DFT results

According to r²SCAN ΔSCF on r²SCAN+rVV10 geometries, an I atom (bonded to Hf; one of 4 alike) of intact adsorbed HfI4 on α-cristobalite SiO2(101) surface with 4.9 single silanol groups per nm² (surface concentration Γ = 0.61 nm⁻²) (remark: its lab check passed, but had no case like this) has a core-level I 3d5/2 binding energy (from the vacuum level of the adsorbate-free surface, calibrated to one measured line) of 625.23 eV.